* Cl6 In3 K2 Na1 [C2/m, monoclinic]: r2SCAN+rVV10 shifted to the HSE06 gap long-wavelength limit of the optical refractive index n_∞ 1.95, high-frequency relative permittivity 3.81, index of refraction n for 589 nm light 2.04, static electronic birefringence 0.055, optical anisotropy Δn (589 nm) 0.089, Abbe number V_d 13